DFT results

* VPtSe2Te2 (P2/m, no. 10): rev-vdW-DF2 mass density 7.728 g cm⁻³, ⟨dNN⟩ 2.596 Å, unit-cell parameter a 5.778 Å, cell length b 3.667 Å, lattice constant c 6.692 Å, lattice angle β of the conventional cell 92.55 degrees
* zinc blende silicon carbide, uniaxial [110] strain of +1.5%: DFT (PBE) mass density 3.123 g cm⁻³, ⟨dNN⟩ 1.900 Å, d_min(C–first shell) 1.900 Å, distance from carbon to the furthest atom in its first coordination sphere 1.912 Å, average Poisson strain -0.227 % [measured: unstrained SiC (zincblende, F-43m): density 3.17 g/cm³ (300 K)]
* Li2CdSnPb2 (R3m, no. 160): DFT (PBEsol) mass density 7.784 g cm⁻³, ⟨dNN⟩ 2.890 Å, unit-cell parameter a 4.736 Å, average nearest-neighbor distance at the 8-coordinate Pb site 3.184 Å
* LiAg7O4 (R-3m, no. 166): DFT (r2SCAN) mass density 6.676 g cm⁻³, ⟨dNN⟩ 1.995 Å, unit-cell parameter a 6.768 Å, lattice constant c 15.54 Å, average nearest-neighbor distance at the 2-coordinate Li site 1.814 Å
* CoNi2Sn6 (Immm): DFT (PBEsol) mass density 8.408 g cm⁻³, ⟨dNN⟩ 2.660 Å, unit-cell parameter a 4.362 Å, cell length b 6.162 Å, lattice constant c 13.06 Å, average nearest-neighbor distance at the 4-coordinate Sn site 2.668 Å
* WTaNbMo3 (Cmm2, no. 35): DFT-LDA mass density 13.06 g cm⁻³, ⟨dNN⟩ 2.714 Å, unit-cell parameter a 3.160 Å, cell length b 4.499 Å, lattice constant c 13.34 Å, average nearest-neighbor distance at the 14-coordinate W site 2.897 Å
* hexagonal germanium dioxide: DFT (PBEsol) mass density 4.245 g cm⁻³, unit-cell parameter a 4.980 Å, lattice constant c 5.716 Å, min. NN distance for Ge 1.769 Å [measured: density 4.228 g/cm³ (hexagonal, α-quartz type), a = 4.986, c = 5.647 Å (hexagonal)]
* Cd2SeTe (R-3m, no. 166): DFT (PBE) mass density 6.841 g cm⁻³, ⟨dNN⟩ 2.936 Å, unit-cell parameter a 4.172 Å, lattice constant c 20.84 Å, average nearest-neighbor distance at the 6-coordinate Cd site 2.971 Å